Computed values

At the HSE06 on r2SCAN geometries level, an O atom (bonded to 1 In and 3 Zn at 1.93 to 2.18 Å) in amorphous InZnO_x (In/Zn = 1/2) (defect-free quenched configuration #5) (remark: such values missed their lab check; a learned potential made the glass) shows a quadrupole coupling C_Q of ¹⁷O of -3.03 MHz.
At the PBEsol on r2SCAN geometries level, interstitial Pt in TiSi2 (Cmcm) (remark: not checked against measurements) shows a solution energy (against bulk Pt) of 1.43 eV.
According to r2SCAN+rVV10, the band of the antisymmetric C-H stretch of CH2 bonded to C and Ru (one mode per cell) at the reacting site after the step Pt(MeCp)Me3 → C9H15Pt* + H* (Pt(MeCp)Me3 dissociates at a C-H bond of the ring's methyl) on bare Ru(0001) (1.0 nm² cell) (remark: the product may have lower forms) has a mean length of the stretching bonds of 1.091 Å and a Cartesian force constant between the bond's two atoms (along the bond) of 30.6 eV/Å².
At the RPBE//r2SCAN+rVV10 level, the reaction F(g) → F(surface) on Ag(111) surface carrying 1.2 adsorbed fluorine atoms per nm², with no termination before adsorption (surface unit cell of 0.86 nm²) (remark: r2SCAN+rVV10 missed its lab check) shows a mean reaction energy (from zero up to this coverage) of -3.21 eV.
According to rev-vdW-DF2, CHCCHCHCHC(ads) → CCHCHCHC(ads) + CH(ads) on Pt(111) (remark: this method missed its lab check) has an activation barrier from the adsorbed reactant of 1.11 eV.
At the r2SCAN+rVV10 level, the band of the O-H stretch of hydrogen-bonded OH bonded to Si (one mode per cell) at the reacting site after the step O-H* + HfCp(NMe2)3 → O-Hf(NMe2)3* + CpH on SiO2(101) (α-cristobalite, 4.9 single silanols/nm²) (1.6 nm² supercell) (remark: the product may have lower forms) shows a mean length of the stretching bonds of 1.023 Å, a Cartesian force constant between the bond's two atoms (along the bond) of 25.2 eV/Å² and a hydrogen-bond length from H to N of 1.68 Å.
According to LDA on r2SCAN+rVV10 geometries, a ferroelectric Pca2_1 Hf0.5Zr0.5O2(111) film sandwiched between Ru(0001) electrodes under short-circuit conditions (6 cation planes thick, ordered alloy, hcp Ru strained to fit the film, abrupt single-domain model, polarization counted from cubic fluorite, with Zr in place of all the outermost cations at its top interface, polarized away from the top interface) (remark: the same calculation in HSE06 missed its lab check) has an electron barrier (interface that the polarization points away from) of 1.52 eV, an electron barrier (interface that the polarization points toward) of 1.68 eV, a hole barrier (interface that the polarization points away from) of 2.45 eV and a hole barrier (interface that the polarization points toward) of 2.28 eV.
According to HSE06 ΔSCF, a Zr atom (bonded to 6 O at 2.04 to 2.26 Å; 2.3 Å from the defect's centre; 4.0 Å into the orthorhombic Hf0.5Zr0.5O2 from the interface) at an O vacancy (charge +2; 4.5 Å into the orthorhombic Hf0.5Zr0.5O2 from the interface) in a stack of o-Hf0.5Zr0.5O2(100) on a-SiO2 (remark: atoms' shifts narrowly missed their lab check; one small model of the interface; the alloy is an ordered stand-in) has a core-level Zr 3d binding-energy shift (relative to the same atom without the defect) of 0.40 eV.